First-principles data

Crystal; Space group; Functional; Excess enthalpy over a mechanical mixture of P-42m Zn2SnSe4 and P-42m Zn2SnTe4 [meV/atom]
Zn2SnTe2Se2; P2, #3; r²SCAN+D3(BJ)-ATM; 17.60